With DFT (r2SCAN), we obtain for a Ga atom (bonded to 4 O; 3.80 Å from the defect) at an O vacancy (charge 0; the missing O was bonded to 3 In; nearest metals In at 1.4 Å, In at 2.1 Å, In at 2.2 Å, In at 3.2 Å and In at 3.6 Å) in a-In–Ga–Zn–O with cation ratio In:Ga:Zn = 10:1:1 (remark: not checked against measurements; a learned potential made the glass; with the core hole its sign may differ) a Ga 1s XPS binding energy shift (initial-state approximation) referenced to the mean of all Ga sites in the defect-free film of -0.24 eV and an initial-state chemical shift of the Ga 1s XPS binding energy from the same atom's defect-free value of -0.05 eV.
Calculations on the reaction SiH2Cl2(g) → SiHCl2* + H* (dissociative adsorption) at the two atoms of one dimer (bare Si and bare Si) on clean Si(001) 2×1 surface, four-dimer cell (1.18 nm² supercell) with r2SCAN+rVV10 (remark: this method missed its lab check on barriers; a barrierless path may exist) yield an activation energy from the adsorbed state of 0.34 eV, a transition-state energy relative to the separated reactants of -0.12 eV, a reverse barrier of 2.36 eV and an effective energy barrier (largest climb from any state to any later state on the path) of 0.34 eV.
With PBE0-D3(BJ), we obtain for the gas-phase reaction Rh(iPr-amd)(cod) + NH3 → Rh(NH2)(cod) + HiPr-amd (cod: 1,5-cyclooctadiene, iPr-amd: N,N'-diisopropylacetamidinato) an imaginary frequency of the transition state (absolute value) of 1115 cm⁻¹, a N-H distance of the breaking bond at the TS of 1.302 angstrom, a Rh-N distance of the breaking bond at the TS of 3.048 angstrom, a d$_{TS}$(N-H), forming bond of 1.263 angstrom and a d$_{TS}$(Rh-N), forming bond of 2.064 angstrom.
With HSE06 ΔSCF on r2SCAN+rVV10 geometries, we obtain for a C atom (in CH3; bonded to 3 H, and to Si of the surface) of reacted AlMe2Cl (split into CH3AlCl (on O) and CH3 (on Si)) on SiO$_2$ (amorphous, 4.1 surface F per nm²) (surface coverage 0.69 nm⁻²) (remark: its lab check passed, but had no case like this; one small patch, and a learned potential made the glass; the surface is metastable, as it has a lower form; other products may be lower) a C 1s core-level binding energy (CLBE, from the surface's pre-adsorption vacuum level, aligned to one measured peak) of 290.59 eV.
Calculations on interstitial H near the interface of Si3N4 on Si(001) (7.2 Å into the Si from interface 1, bonded to 2 Si at charge +1, bonded to 1 Si at charge -1) with hybrid DFT (HSE06) (remark: one site in one model; this method missed its lab check) yield a 29Si isotropic hyperfine interaction at the main spin-bearing atom, charge state 0 of -112.4 MHz.
With DFT (r2SCAN), we obtain for a Ta dopant on a Nb site (Ta$_{Nb}$) in B-niobium(V) oxide (remark: this charge state isn't settled) a Q$_{Bader}$(Ta), q = +2 of 2.99 e.
With DFT (r2SCAN), we obtain for an In atom (with a share of the trapped electrons; neighbours O at 2.10, 2.13 and 2.25 Å; nearest metal In at 3.03 Å; 3.24 Å from the defect) at an O vacancy holding one H (charge -1; as H on metal; the missing O was bonded to 2 Ga and 2 Zn; nearest metals Ga at 1.8 Å, Zn at 2.5 Å, Ga at 2.9 Å, In at 3.3 Å and Zn at 3.5 Å) in low-density a-InGaZnO$_4$ (ρ = 5.24 g/cm³) (remark: not checked against measurements; a learned potential made the glass; it may ionize in a larger cell; metals trap two of the electrons, and in HSE06 such forms are almost never as stable as charge +1; includes a lasting rearrangement of the glass; without the cell's charged background, about 0.2 eV higher per unit of positive charge; with the core hole its sign may differ) an In 1s XPS binding energy shift (initial-state approximation) referenced to the mean of all In sites in the defect-free film of -0.30 eV and an initial-state chemical shift of the In 1s XPS binding energy from the same atom's defect-free value of -0.09 eV.
Calculations on the bond scission of adsorbed CH$_3$N(C)CH$_3$ that gives CH$_3$N(C)CH$_2$* and H* on cobalt (0001) with harmonic transition-state theory on optB88-vdW//rev-vdW-DF2 (remark: the same calculation in rev-vdW-DF2 missed its lab check on barriers) yield a log₁₀ of the forward rate constant k$_f$ (s⁻¹) at 200 °C of -0.6, a log₁₀ of the forward rate constant k$_f$ (s⁻¹) at 300 °C of 1.6, a log₁₀ of the forward rate constant k$_f$ (s⁻¹) at 400 °C of 3.1 and a log10 of the reverse rate coefficient in s⁻¹ per surface site at 300 °C, for unit coverages of the reacting species of 6.8.
With harmonic transition-state theory on rev-vdW-DF2, we obtain for the reaction Ru(acac)3* → Ru(CH3C(O)CHC(CH2)O)(acac)2* + H* on Ru(0001) (acac: acetylacetonate) (remark: this method missed its lab check on barriers; close to its periodic image, so may depend on the cell's size) a log10 of the reverse rate coefficient in s⁻¹ per surface site at 300 °C, for unit coverages of the reacting species of -4.2.
With PBEsol ΔSCF on r2SCAN+rVV10 geometries, we obtain for a B atom (in B2H6; bonded to 4 H, and to Ti of the surface) of reacted B2H6 (rearranged) on clean C54-TiSi$_2$(001) (surface coverage 0.64 nm⁻²) (remark: not checked against measurements; the thin slab distorts; the surface is metastable, as it has a lower form; other products may be lower) a B 1s binding energy shift with respect to B bound to 4 H and another B in gaseous B$_2$H$_6$ (adsorbate-free surface's work function added) of -3.93 eV.
Calculations on Pca2₁ Hf$_{0.5}$Zr$_{0.5}$O$_2$ with Al on 12.5% and Ta on 12.5% of the cation sites (no applied stress, one SQS realization with cell contents Hf$_{12}$Zr$_{12}$Al$_4$Ta$_4$O$_{64}$) with r2SCAN+rVV10 yield a mean static k value at fixed strain of 24.9, an ε$_{aa}$(0) at fixed strain, a being the long axis of 19.0, an ε$_{22}$(0), electronic plus ionic, at fixed strain of 27.3 and a static dielectric constant along the polar c axis at fixed strain of 28.3.
Calculations on CNH$_2$* → NH$_2$* + C* on Al/Rh-terminated RhAl(110) with r2SCAN+rVV10//rev-vdW-DF2 (remark: the same calculation in rev-vdW-DF2 missed its lab check) yield an activation barrier relative to the adsorbed reactant of 1.72 eV.
Calculations on ZnEt2 adsorbed on bare AlN(10-10) (coverage 0.59 per nm², reacted: split into ZnC2H5 (on N) and C2H5 (on Al), 1 Zn-C bond opened) with ωB97M-V//r2SCAN+rVV10 (remark: not checked against measurements; other products may be lower) yield an energy of reactive adsorption from the gas phase, negative for exothermic adsorption of -2.87 eV.
With r2SCAN + spin-orbit coupling, we obtain for triclinic Rh$_3$Ga$_5$ [P$\bar{1}$] (relaxed using the r2SCAN functional, a the shortest axis and c the longest) an average Fermi velocity of 3.28 ×10⁵ m/s.
With r2SCAN+rVV10//rev-vdW-DF2, we obtain for Mo((CH3)3CN)2N adsorbed on Mo/N-terminated β-Mo2N(001) (remark: the same calculation in rev-vdW-DF2 missed its lab check; the program warned about an electronic state) a formation energy w.r.t. Mo(s) + CH$_4$(g) + NH$_3$(g) + H$_2$(g) of 3.96 eV.
Calculations on the reaction Ir(CH$_2$CHCH$_2$)* + O* → Ir(CH$_2$CHCH)* + OH* on the Ir(111) surface with RPBE//rev-vdW-DF2 yield an energy barrier measured from the isolated adsorbed reactants of 1.74 eV.
With ωB97M-V/SMD//B3LYP-D4, we obtain for the first transition state in the aqueous cleavage of the Si-O bond of Si(OCH3)2(CH2CH2CH3)-OCH3 by OH⁻ (3 further explicit waters, etchant at 1 mol/L, associative path; at this point: Si-O forms) a Wiberg bond order between the central Si and the leaving O of 0.69, an intrinsic atomic orbital partial charge on the central silicon atom of 1.74 e, a leaving O atom charge (IAO) of -0.72 e and a Wiberg bond index of the forming Si–O bond of 0.19.
Calculations on Cl-covered Cu(100) at a coverage of 11.8 Cl atoms/nm², starting from the clean surface (1.01 nm² supercell) with r2SCAN+rVV10 (remark: a rebuilt layer, which a real surface needn't reach; from a provisional projection) yield an ICOHP prior to modification, averaged over the intact Cu–Cu back bonds of a lifted surface Cu that ends up bound to 3 added Cl of -1.09 eV and a ⟨ICOHP⟩ of intact backbonds to Cu after modification (lifted surface Cu bound to 3 added Cl) of -0.56 eV.
With LAK, we obtain for CuAl2-type Zr$_2$Rh (r2SCAN-relaxed structure) (remark: the lattice has imaginary phonons at 295 K in one or more functionals) an average Fermi velocity of 2.97 ×10⁵ m/s.
Calculations on the reaction Mo(C6H6)2 → Mo(C6H6)* + C6H6 at a full inhibitor layer of bis(dimethylamino)dimethylsilane (bound by SiMe2(NMe2)2 + H* → SiC4H12N* + C2H7N; 1.8 per nm²), less one molecule per cell, on a-Al$_2$O$_3$ slab with 7.2 surface OH per nm² (surface cell area 1.11 nm²) with r2SCAN+rVV10 (remark: not checked against measurements; a structure isn't fully relaxed; one patch of a glass that a learned potential made; the slab has a lower form) yield a reaction energy from the separated reactants to the separated products of 1.69 eV.
With PBE0-D3(BJ)//ωB97X-D3(BJ), we obtain for the gas-phase dissociation SiH2F(NsBu2) → SiH2(NsBu2) + F (remark: not checked against measurements) a bond dissociation energy D_0 of 6.40 eV.
With LAK on r2SCAN geometries, we obtain for an In atom (bonded to 5 O; 2.78 Å from the defect) at interstitial H (charge +1; as a hydroxyl; nearest metals In at 2.5 Å, Ga at 2.6 Å, In at 2.7 Å, In at 2.7 Å and In at 2.8 Å) in a-In–Ga–Zn–O with cation ratio In:Ga:Zn = 3:1:1 (remark: such values missed their lab check, which had only other elements; a learned potential made the glass) a nuclear quadrupole interaction constant C_Q(¹¹⁵In) of -329 MHz.
Calculations on one Ni atom on free-standing monolayer 1H-MoS2 with one S vacancy in the upper face (where it lands from above) with r2SCAN+rVV10 (remark: this method missed its lab check) yield a z coordinate relative to the sheet's mid-plane of 1.68 angstrom.
With CCSD(T)//PBE0-D3(BJ), we obtain for the gas-phase reaction LaCl3(thf) → LaCl3 + THF (thf: tetrahydrofuran) (remark: not checked against measurements) a bond dissociation enthalpy at 298 K of 132.5 kJ/mol.
With HSE06 on r2SCAN+rVV10 geometries, we obtain for a substrate-free HfO$_2$ film with a thickness of 8 cation layers, cut parallel to the (010) plane of the polar Pca21 crystal (c as the polar axis, unpassivated) (remark: not checked against measurements) a surface formation energy (mean of both faces) of 1.93 J/m^2, an energy above the bulk monoclinic (P21/c) polymorph of 468.2 meV per cation, a bulk energy of the parent phase with respect to monoclinic P21/c bulk of 72.4 meV per cation and an abs(E$_{vac}$(top face) − E$_{vac}$(bottom face)) of 0.00 eV.
With HISS, we obtain for a substitutional Sb dopant (Sb$_{C}$) in cubic carbon [Fd$\bar{3}$m] (total magnetization (μB): 0 for q = +1, 1 for q = 0) a mass-weighted displacement ΔQ between charge states +1 and 0 of 1.30 amu^½ Å and a largest shift in atomic position between the relaxed +1 and 0 charge states of 0.10 angstrom.
Calculations on the gas-phase dissociative electron attachment e⁻ + AuMe(C2H4) → Au(C2H4) + CH3⁻ with ωB97M-V//ωB97X-D3(BJ) (remark: not checked against measurements) yield a thermodynamic energy threshold E$_{thr}$ at 0 K of 3.24 eV.
With HISS, we obtain for interstitial F in amorphous In-Zn oxide (In:Zn = 1:2) (at a site where it rests at charge -1 as a fluoride ion, with F bonded to Zn at 2.08 Å, Zn at 2.26 Å, Zn at 2.29 Å, Zn at 2.31 Å, Fermi level at the conduction band minimum, against ½F2) (remark: a learned potential made the glass; not checked against measurements; one site in one model) a ΔE$_f$ (charge -1) of -3.23 eV.
Calculations on the reaction HF* → F* + H* on Al-terminated θ-CuAl2(001) precovered with 10.9 F per nm² (supercell area of 1.46 nm²) with rev-vdW-DF2 (remark: this method missed its lab check on clean surfaces' barriers; the surface itself rearranges; the layer has a lower arrangement that the search missed; the barrier may be too high, as the path starts above the reactants' lowest state; counts from the reactant's rearranged layer; the top may be too high, as its layer is in a higher form than the reactant's; the search may have missed a lower arrangement of the layer; may include a further rebuilding of the surface; the saddle is mainly another motion than the bond's breaking) yield an E$_a$,rev (from separately adsorbed products) of 2.81 eV.
With r2SCAN + Boltzmann transport with a constant mean free path, we obtain for orthorhombic CaPtGe$_2$ [Immm] (relaxed using the r2SCAN functional, a the shortest axis and c the longest) (remark: this method missed its lab check; a component's sign depends on the scattering that is assumed; the bands' parts of the mean Hall coefficient nearly cancel, so unequal scattering could change even its sign; so anisotropic that a polycrystal's value can lie far from the mean) a low-field Hall coefficient R$_0$ for H ∥ a at T = 295 K of -2.50 ×10⁻¹⁰ m³/C, an ordinary R$_H$ at 295 K (H ∥ b, low-field limit, negative if electron-like) of 1.69 ×10⁻¹⁰ m³/C, a 295 K low-field ordinary Hall coefficient (B along c, electrons negative, holes positive) of -0.759 ×10⁻¹⁰ m³/C and a direction-averaged ordinary low-field Hall coefficient R$_H$ at 295 K (negative for electrons) of -0.521 ×10⁻¹⁰ m³/C.
With RPBE//rev-vdW-DF2, we obtain for adsorbed TiI on the Al-terminated γ-TiAl(110) surface (remark: the same calculation in rev-vdW-DF2 missed its lab check) a reaction energy of formation from solid titanium, gaseous HI and gaseous H$_2$ of -1.56 eV.
Calculations on a Cl atom (bonded to 3 La of the surface) of the adsorbed product of the step MoO2Cl2 → MoO2Cl* + Cl* on bare hexagonal La$_2$O$_3$(0001) surface (surface coverage 0.83 nm⁻²) with PBEsol ΔSCF on r2SCAN+rVV10 geometries (remark: its lab check passed, but had no case like this; the product may have lower forms; a little less sure, as it converged slowly) yield a Cl 2p3/2 core-level binding energy (CLBE, from the surface's pre-adsorption vacuum level, aligned to one measured peak) of 203.18 eV.